Calculated properties

Zr3PtS4Te4 (space group Pm, monoclinic), Cl dopant on a S site (ClS) (site 1 of 4), 1 out of 8
functional: rVV10
substitution energy: -0.45 eV

Zr2AlC MAX phase (space group P63/mmc, hexagonal), B dopant on a C site (BC), 1 out of 8
functional: DFT-PBE
remark: doubtful: it includes the strain energy of another functional's geometry
substitution energy: 1.26 eV

TaSiC2 (space group P63mc, hexagonal), Bi dopant on a Si site (BiSi), 1 out of 8
functional: RPBE
remark: doubtful: it includes the strain energy of another functional's geometry
substitution energy: 3.65 eV

TiSiO4 (space group C2), Al substituting for Si, 1 in 6
functional: SevenNet-l3i5 (machine-learned potential)
substitution energy: 1.31 eV

HfZrWMo3 (space group R3m, rhombohedral), Ta dopant on a Mo site (TaMo), 1 out of 12
functional: PET-OMat-S (machine-learned potential)
substitution energy: 0.09 eV

antiperovskite Na3OCl, Li dopant on a Na site (LiNa), 1 out of 24
functional: MACE-MPA-0+D3(BJ) (machine-learned potential)
substitution energy: -0.48 eV

NbWSe2Te2 (space group P-6m2, hexagonal), Ta dopant on a W site (TaW), 1 out of 4
functional: r2SCAN+rVV10
remark: doubtful: it includes the strain energy of another functional's geometry
substitution energy: -0.79 eV

CoCuAl (space group F-43m, cubic), Cd dopant on an Al site (CdAl), 1 out of 8
functional: MACE-MPA-0 (machine-learned potential)
substitution energy: 1.21 eV

PtCuAl4 (space group I422, tetragonal), Sn dopant on an Al site (SnAl), 1 out of 16
functional: PET-OMAD-S (machine-learned potential)
substitution energy: 0.50 eV

pyrite-type gold diantimonide, Pt dopant on an Au site (PtAu), 1 out of 8
functional: SevenNet-l3i5 (machine-learned potential)
substitution energy: -1.26 eV

InGaPAs (space group P-4m2, tetragonal), Mg dopant on a Ga site (MgGa), 1 in every 8, with +1.5% equibiaxial strain parallel to (001) in the ordered crystal's frame
functional: DFT-PBEsol
remark: doubtful
substitution energy: 0.32 eV

Si4Ge3C (space group P-43m, cubic), Al dopant on a Si site (AlSi), 1 out of 16
functional: DFT-PBEsol
remark: doubtful: it includes the strain energy of another functional's geometry
substitution energy: 0.03 eV

RuNbO4 (space group Cmmm, orthorhombic), Cl dopant on an O site (ClO) (next to 2 Nb and 1 Ru), 1 out of 16
functional: SevenNet-l3i5 (machine-learned potential)
substitution energy: 2.73 eV

GaAlPSb (space group R3m, rhombohedral), Ge dopant on a P site (GeP), 1 out of 7
functional: DFT-PBEsol
substitution energy: 0.78 eV

Ta3NbC4 (space group P-6m2, hexagonal), O dopant on a C site (OC) (next to 5 Ta), 1 out of 16
functional: DFT (r2SCAN)
remark: doubtful
substitution energy: -1.66 eV

CuZnO2 (space group P3m1), N substituting for O (site 3 of 6), 1 in 18
functional: DFT-PBEsol
substitution energy: 3.74 eV

zinc orthosilicate phase II, Sb dopant on a Si site (SbSi), 1 out of 4
functional: PW91
remark: doubtful: the cell isn't fully relaxed
substitution energy: 6.31 eV

GaAl6P7 (space group Cm, monoclinic), Ti dopant on an Al site (TiAl) (site 3 of 6), 1 out of 18
functional: DFT (r2SCAN)
substitution energy: 0.85 eV

Ga4P2AsSb (space group Amm2, orthorhombic), Ge dopant on an As site (GeAs), 1 out of 4
functional: DFT (r2SCAN)
substitution energy: 1.12 eV

Zr2CS MAX phase (space group P63/mmc), P substituting for C, 1 in 8
functional: SevenNet-0 (machine-learned potential)
substitution energy: -0.33 eV

TiCoNiSi6 (space group P3m1, trigonal), Cu dopant on a Si site (CuSi) (next to 3 Co, 6 Si and 1 Ti), 1 out of 24
functional: DFT-PBE
substitution energy: 0.79 eV

rock-salt scandium mononitride, Gd dopant on a Sc site (GdSc), 1 out of 16
functional: MACE-MPA-0 (machine-learned potential)
substitution energy: 1.38 eV

SiGe (space group P3m1, trigonal), As dopant on a Ge site (AsGe) (site 2 of 6), 1 out of 18
functional: PBE+D3(BJ)
substitution energy: 0.62 eV

calcite-type GaBO3 (space group R-3c), Si substituting for B, 1 in 8
functional: DFT (r2SCAN)
substitution energy: 3.26 eV

HfZr2Ti2N5 (space group Cm, monoclinic), C dopant on a N site (CN) (next to 1 Hf, 1 Ti and 4 Zr), 1 out of 15
functional: DFT-PBEsol
substitution energy: 1.86 eV

WMo2 (space group P-3m1, trigonal), Zr dopant on a W site (ZrW), 1 out of 9
functional: DFT-PBEsol
substitution energy: -0.11 eV

Ge7C (space group P3m1, trigonal), Si dopant on a Ge site (SiGe) (site 5 of 7), 1 out of 28
functional: rev-vdW-DF2
remark: doubtful: it includes the strain energy of another functional's geometry
substitution energy: -0.36 eV

WMoTe4 (space group P21/m), Se substituting for Te (site 3 of 4), 1 in 16
functional: r2SCAN+rVV10
remark: doubtful: it includes the strain energy of another functional's geometry
substitution energy: -0.68 eV

TaNb3O8 (space group Cmmm), Cl substituting for O (site 2 of 3), 1 in 16
functional: SevenNet-0 (machine-learned potential)
substitution energy: 2.43 eV

GaAl5As4Sb2 (space group P1, triclinic), Ge dopant on an Al site (GeAl) (site 3 of 5), 1 out of 10
functional: DFT-PBEsol
substitution energy: 1.41 eV

Ge5Si7 (space group P3m1, trigonal), P dopant on a Si site (PSi) (site 4 of 7), 1 out of 21
functional: DFT (r2SCAN)
remark: doubtful: it includes the strain energy of another functional's geometry
substitution energy: 0.55 eV

Li8S3O (space group Pm-3m, cubic), P dopant on an O site (PO), 1 out of 4
functional: DFT-PBE
substitution energy: 4.17 eV